First-principles data

At the r2SCAN level, the (001) face of AgCa$_{2}$N (Cmcm, No. 63) (7.3 Å film) shows a specific surface energy of 0.68 J/m^2.
At the LDA level, the (110) face of AlLa$_{2}$Mg (P4/mmm, No. 123) (8.0 Å film) (remark: doubtful: it includes the strain energy of another functional's geometry) shows a specific surface energy of 0.93 J/m^2.
According to r²SCAN+D4, the (010) surface of RaMg2S3 (Immm) (5.2 Å film) has a specific surface energy of 0.50 J/m^2.
At the mBEEF level, the (101) surface of CaCl2 (P42/mnm) (6.9 Å film) (remark: doubtful: it includes the strain energy of another functional's geometry) shows a specific surface energy of 0.34 J/m^2.
At the r²SCAN+SOC level, the (100) face of CuCsBr$_{3}$ (I4/mmm, No. 139) (11.0 Å film) (remark: doubtful: it includes the strain energy of another functional's geometry) shows a specific surface energy of 0.14 J/m^2.
At the LDA level, the (010) surface of CdZn4Se4Te (Imm2) (8.2 Å film) (remark: doubtful: it includes the strain energy of another functional's geometry) shows a specific surface energy of 0.45 J/m^2.
At the r2SCAN level, the (001) face of ScGe$_{3}$ (Cmcm, No. 63) (9.5 Å film) shows a specific surface energy of 1.09 J/m^2.
At the HSE06 level, the (100) face of NiYGe$_{2}$ (Cmcm, No. 63) (8.1 Å film) (remark: doubtful: it includes the strain energy of another functional's geometry) shows a specific surface energy of 1.37 J/m^2.